[r2SCAN] Ti6C3ON2 (space group C2/m): field gradient Vzz (O) = -0.35 ×10²¹ V/m², field gradient's asymmetry (O) = 0.38, quadrupole coupling size (O) = 0.215 MHz, highest NQR line (O) = 0.063 MHz, field gradient Vzz (N) = -0.29 ×10²¹ V/m², field gradient's asymmetry (N) = 0.87
[r2SCAN] SrLu2S4 (space group Pnma): field gradient Vzz (Sr) = 0.44 ×10²¹ V/m², field gradient's asymmetry (Sr) = 0.67, quadrupole coupling size (Sr) = 3.27 MHz, highest NQR line (Sr) = 0.524 MHz
[r2SCAN] Pt4SnSi (space group R-3m): field gradient Vzz (Sn) = 20.3 ×10²¹ V/m², field gradient's asymmetry (Sn) = 0.00, field gradient Vzz (Si) = -1.71 ×10²¹ V/m², field gradient's asymmetry (Si) = 0.00
[r²SCAN+U+rVV10] orthorhombic CuGeO3 (space group Pmma): field gradient Vzz (Cu) = -13.9 ×10²¹ V/m², field gradient's asymmetry (Cu) = 0.16, quadrupole coupling size (Cu) = 74.1 MHz, highest NQR line (Cu) = 37.2 MHz, field gradient Vzz (Ge) = -3.94 ×10²¹ V/m², field gradient's asymmetry (Ge) = 0.02
[r²SCAN+rVV10] Sr5PbBr12 (space group C2/m): field gradient Vzz (Pb) = 8.42 ×10²¹ V/m², field gradient's asymmetry (Pb) = 0.00
[r2SCAN] La5Ga2Ge5 (space group C2/m): field gradient Vzz (Ga) = -3.07 ×10²¹ V/m², field gradient's asymmetry (Ga) = 0.37, quadrupole coupling size (Ga) = 12.7 MHz, highest NQR line (Ga) = 6.49 MHz
[r2SCAN] La3NiZn (space group C2/m): field gradient Vzz (Ni) = 3.57 ×10²¹ V/m², field gradient's asymmetry (Ni) = 0.73, quadrupole coupling size (Ni) = 14.0 MHz, highest NQR line (Ni) = 7.59 MHz, field gradient Vzz (Zn) = -1.20 ×10²¹ V/m², field gradient's asymmetry (Zn) = 0.39
[r2SCAN] Sc3HfZn8 (space group P3m1): field gradient Vzz (Hf) = 0.78 ×10²¹ V/m², field gradient's asymmetry (Hf) = 0.00, quadrupole coupling size (Hf) = 63.4 MHz, highest NQR line (Hf) = 13.6 MHz
[r2SCAN] Sr2MgRhZn6 (space group R-3m): field gradient Vzz (Mg) = -1.49 ×10²¹ V/m², field gradient's asymmetry (Mg) = 0.00, quadrupole coupling size (Mg) = 7.19 MHz, highest NQR line (Mg) = 2.16 MHz
[r2SCAN] ABW-type RbAlSiO4: field gradient Vzz (Rb) = 4.03 ×10²¹ V/m², field gradient's asymmetry (Rb) = 0.27, quadrupole coupling size (Rb) = 13.0 MHz, highest NQR line (Rb) = 6.58 MHz, field gradient Vzz (Al) = -0.26 ×10²¹ V/m², field gradient's asymmetry (Al) = 0.97
[r²SCAN+rVV10] CsAlH (space group R-3m): field gradient Vzz (Cs) = 3.10 ×10²¹ V/m², field gradient's asymmetry (Cs) = 0.00, quadrupole coupling size (Cs) = 0.257 MHz, highest NQR line (Cs) = 0.055 MHz, field gradient Vzz (Al) = 0.59 ×10²¹ V/m², field gradient's asymmetry (Al) = 0.00
[r2SCAN] ScZrCr4 (space group I-4m2): field gradient Vzz (Sc) = 1.00 ×10²¹ V/m², field gradient's asymmetry (Sc) = 0.00, quadrupole coupling size (Sc) = 5.34 MHz, highest NQR line (Sc) = 1.14 MHz, field gradient Vzz (Zr) = 4.71 ×10²¹ V/m², field gradient's asymmetry (Zr) = 0.00
[r2SCAN] Na3Ac2(BO3)3 (space group Amm2): field gradient Vzz (Ac) = 18.5 ×10²¹ V/m², field gradient's asymmetry (Ac) = 0.60
[r²SCAN+rVV10] K2LaPuSe4 (space group P2/m): field gradient Vzz (La) = 4.54 ×10²¹ V/m², field gradient's asymmetry (La) = 0.21, quadrupole coupling size (La) = 22.6 MHz, highest NQR line (La) = 4.82 MHz
[r2SCAN] Ca5Au2Ge (space group I4/mcm): field gradient Vzz (Ge) = 2.28 ×10²¹ V/m², field gradient's asymmetry (Ge) = 0.00, quadrupole coupling size (Ge) = 10.8 MHz, highest NQR line (Ge) = 1.80 MHz
[r²SCAN+U] PbInNpCl6 (space group P-31c): field gradient Vzz (Cl) = -4.94 ×10²¹ V/m², field gradient's asymmetry (Cl) = 0.49, quadrupole coupling size (Cl) = 9.77 MHz, highest NQR line (Cl) = 5.07 MHz